DFT results

Within HSE06-D3(BJ)//r²SCAN+rVV10, the etch step HBr(g) → Br (on 1 Zr) + H (on 1 O) (HBr splitting its H-Br bond, starting over Zr and O) on hydroxylated monoclinic ZrO2(-111), with 4.5 bridging OH per nm² (1.33 nm² supercell) (remark: not checked against measurements) is found to have a ΔE (separated reactants → product) of -1.86 eV.
The reaction O-H* + O-Sn(NMe2)3* → (O)2Sn(NMe2)2* + HNMe2 (later ligand exchange; following O-H* + Sn(NMe2)4 → O-Sn(NMe2)3* + HNMe2; the grafted Sn is bonded to one O and one OH of the surface) on hydroxyl-terminated β-Ga2O3(010), 5.8 terminal OH and 5.8 bridging OH per nm² (surface cell area 1.37 nm²) was studied in r²SCAN+rVV10 (remark: not checked against measurements; the initial surface has a lower form), where its reaction energy to the separated products equals 0.94 eV, its reaction energy to the separated products at the best site found equals 0.02 eV and its ΔE_rxn (adsorbed products, before desorption) equals -0.72 eV.